1. the gas-phase silylation WO2Cl2 + Si2Cl6 → WO2(SiCl3)Cl + SiCl4: ωB97X-D3(BJ) length of the newly formed W–Si bond in the first product 2.54 Å, Mayer bond order (MBO) of the newly formed W–Si bond in the first product 0.86, charge on W in the first product from Hirshfeld population analysis 0.67 e, length of the newly formed Si–Cl bond in the second product 2.02 Å, BO_Mayer(Si–Cl) of the new bond in product 2 1.25, Hirshfeld charge on Si in the second product 0.34 e